crystal, space group, system, theory, remark, result
the reaction CH2CHC* → CHCHC* + H* on Al/Sc-terminated Al3Sc(111), -, -, rev-vdW-DF2, -, "d(C–H) at the transition state for the bond being cleaved 1.55 Å; absolute value of the transition-state imaginary frequency, frozen slab 813 cm^-1; q_Bader(ads) at the TS -2.85 e; ZPE correction to Ea,fwd -0.14 eV"
the hcp Ru(0001) / 7 atomic planes of N-terminated rock-salt TiN(111) / CsCl-type RuAl(110) junction, -, "listed from the bottom up, matched at 12:10:6 surface cells, strained by up to 3.8%, each crystal's close-packed rows turned from the last one's by 27° then 21°", r²SCAN, an idealized interface, vertical distance between the facing atomic planes of TiN and the RuAl above it 1.64 Å; minimum N–Al separation across the TiN/upper RuAl interface 1.90 Å; minimum N–Ru separation across the TiN/upper RuAl interface 1.93 Å; minimum Ti–Al separation across the TiN/upper RuAl interface 2.82 Å; minimum Ti–Ru separation across the TiN/upper RuAl interface 2.67 Å
a shorted capacitor of tetragonal (P4mm) PbTiO3 (001) between Co-ended CoAl(001) electrodes, -, "17 cation planes thick, ending in TiO2, CsCl-type CoAl strained to fit the film, abrupt single-domain model", r2SCAN+rVV10, not checked against measurements, min. principal electrode strain for lattice matching to the film (tensile > 0) -2.6 %; first principal strain ε1 of the electrode lattice-matched to the film (tension positive) -2.6 %
low-density amorphous InGaZnO4 (4.75 g/cm³), -, "96 O atoms, defect-free, quenched sample 4", LAK on r2SCAN geometries, such values missed their lab check; a learned potential made the glass, mean absolute C_Q(¹⁷O) (all sites) 3.99 MHz; average absolute ¹⁷O NQCC (C_Q) across the 73 sites bonded to 3 metal cations 4.45 MHz; average absolute ¹⁷O NQCC (C_Q) across the 22 sites bonded to 4 metal cations 2.37 MHz
bare Cu(100), -, "ordered monolayer of the amine C4H11N (R-NH2 → RNH2*, R = butyl), 3.94 molecules per nm², 1 per cell", rev-vdW-DF2, this kind of calculation missed its lab check, "film thickness from the topmost atom of the uncoated substrate to the topmost atom of the monolayer, ignoring hydrogen 5.3 Å"
H out-diffusion at the Nb(110) surface, -, "1.6 H atoms/nm², from its most stable site up to 2.15 Å deep to that on the surface, no tunneling", rev-vdW-DF2 + harmonic transition-state theory, -, common logarithm of the first-order rate constant (s⁻¹) at 200 °C 11.3; common logarithm of the first-order rate constant (s⁻¹) at 300 °C 11.7; common logarithm of the first-order rate constant (s⁻¹) at 400 °C 11.9
Y_Al at the 180° (10-10) domain wall in wurtzite AlN, -, "the zigzag inversion boundary IDB*, at -2% biaxial strain across the polar axis, charge 0, one defect per 92 Å² of wall, wall moving held flat", r2SCAN on r2SCAN+rVV10 geometries, not checked against measurements, "energy barrier for the domain wall to step through the defect in the easier direction 4.095 eV; energy barrier for the domain wall to step through the defect in the harder direction 4.129 eV; largest overall uphill energy for the domain wall to get past the defect, easier of the two directions 4.219 eV; highest overall energy barrier for domain-wall motion past the defect in the harder direction 4.269 eV; Eb of the pristine domain wall (same wall area) 3.798 eV"
BPSG with an atomic ratio B:P:Si = 3:2:14 (modeled as Si28B6P4O75), -, "one NO molecule, at one cell's lowest site, centred 3.02 Å from the nearest atom of the undisturbed glass, closest contact N to O 2.90 Å", r2SCAN+rVV10, not checked against measurements; the glass is a bond-switching model; the search can miss sites where the gas takes an electron or reacts, "binding energy of the dissolved species in the host (free gas as zero, negative if bound) -0.37 eV; zero-point energy correction to the solution energy 0.03 eV"
"aqueous cleavage of the Zn-O bond of Zn(OH)(H2O)2-OIn(OH)2(H2O) (a cluster model of an oxide of In, Ga, Zn or Sn, such as IGZO or ITO) by H2O2 (keeping its O-O bond)", -, "3 further explicit waters, etchant at 1 mol/L, a path on which the metal first binds the new group", ωB97M-V/SMD//B3LYP-D4, "this method missed its lab check; includes the metal's uptake of water; the metal may hold too few waters; forms with a further bridge, which can be much lower, were left out", "ΔG of the reactant complex vs. separated reactants (25 °C) -6.0 kJ mol⁻¹; G(TS1) − ΣG(isolated reactants) at 25 °C (Zn–O bond formation and 2 H transfers) 21.1 kJ mol⁻¹; Gibbs energy with respect to the infinitely separated reactants of the intermediate with the bond intact and a new group other than water coordinated to the metal at 25 °C -3.4 kJ mol⁻¹; Gibbs free energy change ΔG on going from the separated reactants to the second TS (Zn–O scission) at 25 °C 25.8 kJ mol⁻¹; product-complex free energy at 25 °C, referenced to the free reactants 14.9 kJ mol⁻¹"
gas-phase reaction Ni(dmap)2 → Ni(dmap) + dmap, -, dmap: 1-dimethylamino-2-propoxide, RPBE//PBE0-D3(BJ), not checked against measurements; a ground state's spin is unsure, molar enthalpy of reaction at 298 K 326.4 kJ mol⁻¹
otherwise H-covered Si(001)-2×1, -, "reaction SbH3(g) → SbH2* + H* (dissociative adsorption) at the two atoms of one dimer (bare Si and bare Si), 2.36 nm² cell", HSE06-D3(BJ)//r2SCAN+rVV10 with a CCSD(T) cluster correction, not checked against measurements, "adsorption energy prior to reaction, negative for binding -0.79 eV; ΔE_rxn from the separated reactants to the product -2.83 eV"
"Si0.5Ge0.5(100)-(2×1), with one Cl on each dimer atom", -, "one impact of a neutral 25 eV Ar atom, incident along the normal, aimed at a point 0.1 Å from the highest atom, which is Cl, on a line that passes 0.10 Å from Cl 2.0 Å above the top and 0.75 Å from Ge at the top, slab at 0 K", r2SCAN molecular dynamics, "not checked against measurements; one trajectory, not a mean", "number of the slab's bonds left broken (between the atoms that remain, after relaxing) 6; number of new bonds in the slab (between the atoms that remain, after relaxing) 8"
lithium–oxygen neutral-atom pair in isolation, -, "lowest electronic state found, relative to the separate atoms", scalar-relativistic MP2, not checked against measurements, energy relative to the separated atoms at R = 0.05 Å 5099.1 eV; energy relative to the separated atoms at R = 0.07 Å 3284.3 eV; energy relative to the separated atoms at R = 0.1 Å 1996.5 eV; energy relative to the separated atoms at R = 0.125 Å 1427.7 eV; energy relative to the separated atoms at R = 0.15 Å 1063.1 eV; energy relative to the separated atoms at R = 0.2 Å 631.5 eV
O adatom on free-standing monolayer WSi2N4, -, -, HSE, such values missed their lab check, ε(+1/0) − Ev -0.40 eV; Ec − ε(+1/0) 3.04 eV; ε(+1/0) vs. vacuum -5.88 eV; ε(0/-1) − Ev 0.55 eV; Ec − ε(0/-1) 2.09 eV; ε(0/-1) vs. vacuum -4.93 eV
amorphous WO3 with 4.1 OH per nm² (a model of tungsten's native oxide), -, "reaction O-H* + Mo(NtBu)2(NMe2)2 → O-Mo(NtBu)2(NMe2)* + HNMe2 (Mo(NtBu)2(NMe2)2 = bis(tert-butylimido)bis(dimethylamido)molybdenum), 1.46 nm² cell, gas at 10 Pa", transition-state theory on rev-vdW-DF2//r2SCAN+rVV10, this method missed its lab check on sticking probabilities; a structure isn't fully relaxed; an upper limit; no saddle was found; one patch of a glass that a learned potential made; other bonds change too; the product isn't quite the equation's, "log10 of the net rate per site in s⁻¹ at 150 °C, ignoring competing reactions 4.2; log10 of the net rate per site in s⁻¹ at 250 °C, ignoring competing reactions 4.1; log10 of the net rate per site in s⁻¹ at 350 °C, ignoring competing reactions 4.1; log10 of the net rate per site in s⁻¹ at 450 °C, ignoring competing reactions 4.0"
breakdown of CHCHO already adsorbed on rhodium (211) into HCO* and CH*, -, -, rev-vdW-DF2, this method missed its lab check, activation energy (Ea) relative to the adsorbed reactant state 0.83 eV
freestanding 1T-PtS2 monolayer with one Sb adatom, -, -, HSE, the defect holds the carrier little better than the perfect sheet does; such values missed their lab check, ε(+2/+1) − Ev -0.22 eV; Ec − ε(+2/+1) 2.91 eV; ε(+2/+1) vs. vacuum -7.24 eV
N interstitial in a stack of amorphous HfO2 between two TaN(001) electrodes, -, "2.1 Å from the electrode's outer plane at interface 1, 8.0×10¹³ per cm²", GGA-PBEsol, one site in one model; the oxide holds a little charge at the Fermi level; only its sign was checked against measurements, Δφbn (positive if EWF rises) 0.10 eV
a-In–Ga–Zn–O with cation ratio In:Ga:Zn = 4:1:1, -, "O atom (neighbours Ga at 1.88 Å (which has 5 O), Ga at 1.94 Å (5 O), Zn at 2.13 Å (6 O), In at 2.49 Å (6 O)), defect-free, quenched sample 2", r2SCAN ΔSCF, not checked against measurements; a learned potential made the glass, O 1s BE shift vs. mean O BE of the defect-free film -0.09 eV
reaction HCN* → CH* + N* on Si-terminated ZrSi2(021) (axes c < a < b), -, -, harmonic transition-state theory on rev-vdW-DF2, this method missed its lab check on barriers, "log10(kf/s⁻¹) at 200 °C 0.7; log10(kf/s⁻¹) at 300 °C 2.9; log10(kf/s⁻¹) at 400 °C 4.5; log10 of the reverse rate constant in s⁻¹ at 300 °C, per site at unit coverages -7.3; log10 of the reactive uptake coefficient per gas-surface collision at T = 300 °C 0.0"
the first transition state in the aqueous cleavage of the Si-C bond of Si(OSiH3)(OH)2-CH3 (a cluster model of a low-k organosilicate) by acid hydrolysis with H3O⁺, -, "3 further explicit waters, etchant at 1 mol/L, dissociative path; at this point: Si-C breaks and H transfer", B3LYP-D4/C-PCM, -, d(Si–C) for the bond to the leaving group 1.991 Å; modulus of the imaginary frequency ωi 587 cm^-1
monoclinic HfO2, P21/c, "interstitial Co, charge 0, spin 1/2, about C1 symmetry, nucleus: Hf with 7 O at 2.10 to 2.26 Å and 1 Co at 2.75 Å, 2.75 Å from the atom with the most spin", r2SCAN on HSE06 geometries, -, spin density integrated over the atom's Voronoi cell -0.085 electrons
clean Pt(111), -, "one impact of a neutral 14.3 eV Xe atom, incident at 45° from the normal, on a line that passes 0.89 Å from Pt at the top and 1.11 Å from Pt at the top, slab at 0 K, depths below the host's highest atom, negative above it", r2SCAN molecular dynamics, "one trajectory, not a mean", E_kin of the slab at 87.8 fs 2.63 eV; E_kin of the slab at 95.7 fs 5.48 eV; E_kin of the slab at 140.4 fs 4.09 eV; E_kin of the slab at 182.4 fs 3.05 eV; E_kin of the slab at 203.4 fs 3.45 eV; E_kin of the slab at 245.5 fs 2.52 eV
amorphous In2O3, -, "O atom (bonded to 4 In; 3.22 Å from the defect) at interstitial H (charge -1; as H on metal; nearest metals In at 1.8 Å, In at 2.0 Å, In at 2.8 Å, In at 3.2 Å and In at 3.3 Å)", r²SCAN, "not checked against measurements; a learned potential made the glass; usually not the lowest form at this charge; without the cell's charged background, about 0.2 eV higher per unit of positive charge; with the core hole its sign may differ", "initial-state O 1s core-level binding energy shift relative to the O average in the defect-free film 0.17 eV; ΔEB(O 1s, initial state) with respect to the same site in the defect-free cell 0.04 eV"
gas-phase dissociative ionization e⁻ + InMe2(GeH3) → InMe2⁺ + GeH3 + 2 e⁻, -, -, r2SCAN-D4//ωB97X-D3(BJ), not checked against measurements, thermochemical reaction threshold ΔE(0 K) 8.37 eV
the gas-phase dissociation Rh(hfac)(CO) → Rh(CO) + hfac, -, hfac: hexafluoroacetylacetonato, PBE0-D3(BJ)//ωB97X-D3(BJ), not checked against measurements, BDE(0 K) 3.67 eV
zero-bias MIM junction of FE Hf0.5Zr0.5O2(111) (Pca2_1) with Ru(0001) on both sides, -, "6 cation planes thick, ordered alloy, at -1% biaxial strain, hcp Ru strained to fit the film, abrupt single-domain model, polarization counted from cubic fluorite", r2SCAN+rVV10, not checked against measurements, Pz(film center)/Pz(bulk) 108 %
the gas-phase dissociation GeHMe → GeH + CH3, -, -, r2SCAN-D4//ωB97X-D3(BJ), not checked against measurements, BDE(0 K) 2.51 eV
gaseous Fe(CO)3(OH2), -, name: aquatricarbonyliron, binary-encounter-Bethe (BEB) theory on Hartree-Fock orbitals with an ωB97M-V threshold, not checked against measurements; Hartree-Fock's electronic state may differ from DFT's, total electron-impact ionization cross section at 8 eV 0.221 Å²; total electron-impact ionization cross section at 10 eV 0.668 Å²; total electron-impact ionization cross section at 12 eV 1.10 Å²; total electron-impact ionization cross section at 15 eV 1.71 Å²; total electron-impact ionization cross section at 20 eV 3.42 Å²; total electron-impact ionization cross section at 30 eV 7.28 Å²
monoclinic HfZrO4, "Pc, monoclinic", "H_i-Si_Hf associate, an ordered alloy, in its lowest form at each charge", r²SCAN, not checked against measurements, "relaxation volume for q = -1, EF at the VBM 7.6 Å³; relaxation volume for q = -1, EF at the CBM 5.5 Å³; ∂E^f/∂ε_biax, (001) plane, tensile ε > 0, q = -1, EF = VBM -164 meV/%; dE^f/dε under [100] uniaxial tension, charge state -1, EF = EV -32 meV/%"
gas-phase reaction Co(MeCp)(cod) + H2 → CoH(cod) + MeCpH, -, "cod: 1,5-cyclooctadiene", transition-state theory on r2SCAN-D4//PBE0-D3(BJ), not checked against measurements; the saddle lies below the separated products; a ground state's spin is unsure; the products need a change of spin; oxidative addition wasn't searched, log10 k_eff (s⁻¹) per molecule at 100 Pa co-reactant pressure and 200 °C -18.5; log10 k_eff (s⁻¹) per molecule at 100 Pa co-reactant pressure and 300 °C -14.4; log10 k_eff (s⁻¹) per molecule at 100 Pa co-reactant pressure and 400 °C -11.6
interstitially incorporated Mo in amorphous SiO2, -, "charge +3, Fermi level at mid-gap, mean over cells' lowest sites", r²SCAN, not checked against measurements; a learned potential made the glass, incorporation energy with respect to bulk Mo 8.18 eV; E_sol vs. isolated Mo atom 2.56 eV